DFT results

Calculations on InBP2 in R3m with MACE-MPA-0 (machine-learned potential) yield a G_VRH of 22.46 GPa, a VRH-averaged elastic modulus E of 61.01 GPa, a single-crystal elastic constant C11 of 84.29 GPa, a single-crystal elastic constant C12 of 42.13 GPa, a single-crystal elastic constant C13 of 76.14 GPa and a single-crystal elastic constant C33 of 180.0 GPa.